{"formula": "MgNb2N4", "sg": "Ima2", "xc": "DFT (r2SCAN)", "crystal density [g/cc]": 5.10, "formation energy ΔEcp relative to the most competing phases [meV per atom]": 59, "cohesive energy per atom [eV/atom]": 5.95}
{"formula": "tetragonal BaFe2As2", "xc": "DFT (PBEsol)", "crystal density [g/cc]": 6.98, "formation energy ΔEcp relative to the most competing phases [meV per atom]": -53, "density of states at the Fermi energy [per eV per atom]": 0.32}
{"formula": "TiCo5Bi", "sg": "P3", "xc": "DFT (r2SCAN)", "crystal density [g/cc]": 9.29, "formation energy ΔEcp relative to the most competing phases [meV per atom]": 68, "cohesive energy per atom [eV/atom]": 4.42, "density of states at the Fermi energy [per eV per atom]": 0.45}
{"formula": "Cu2FeSc3O7", "sg": "#160", "xc": "r²SCAN+U", "crystal density [g/cc]": 4.47, "formation energy ΔEcp relative to the most competing phases [meV per atom]": 19}
{"formula": "CaPtOF2", "sg": "#14", "xc": "DFT (r2SCAN)", "crystal density [g/cc]": 7.24, "formation energy ΔEcp relative to the most competing phases [meV per atom]": 93, "cohesive energy per atom [eV/atom]": 5.13}
{"formula": "Mn2C", "sg": "#58", "xc": "DFT (r2SCAN)", "crystal density [g/cc]": 6.39, "cohesive energy per atom [eV/atom]": 4.77, "density of states at the Fermi energy [per eV per atom]": 0.45}
{"formula": "Sc3MgSi", "sg": "#63", "xc": "DFT (r2SCAN)", "crystal density [g/cc]": 2.82, "formation energy ΔEcp relative to the most competing phases [meV per atom]": 136, "cohesive energy per atom [eV/atom]": 4.00, "density of states at the Fermi energy [per eV per atom]": 0.67}
{"formula": "Nb5CrC5", "sg": "#8", "xc": "DFT (r2SCAN)", "crystal density [g/cc]": 7.33, "formation energy ΔEcp relative to the most competing phases [meV per atom]": 51, "cohesive energy per atom [eV/atom]": 7.24, "density of states at the Fermi energy [per eV per atom]": 0.30}
{"formula": "Ho4Ga2AlSi2", "sg": "#194", "xc": "DFT (r2SCAN)", "crystal density [g/cc]": 6.96, "formation energy ΔEcp relative to the most competing phases [meV per atom]": 217, "density of states at the Fermi energy [per eV per atom]": 0.46}
{"formula": "TaNb2O5", "sg": "#8", "xc": "DFT (r2SCAN)", "crystal density [g/cc]": 7.79, "formation energy ΔEcp relative to the most competing phases [meV per atom]": 78, "cohesive energy per atom [eV/atom]": 7.03}
{"formula": "CaHfO", "sg": "#59", "xc": "DFT (r2SCAN)", "crystal density [g/cc]": 7.71, "formation energy ΔEcp relative to the most competing phases [meV per atom]": 33, "cohesive energy per atom [eV/atom]": 5.87, "density of states at the Fermi energy [per eV per atom]": 0.25}
{"formula": "Cu2Se3", "sg": "#166", "xc": "r²SCAN+rVV10", "crystal density [g/cc]": 6.03, "formation energy ΔEcp relative to the most competing phases [meV per atom]": 24, "cohesive energy per atom [eV/atom]": 3.41, "density of states at the Fermi energy [per eV per atom]": 0.48}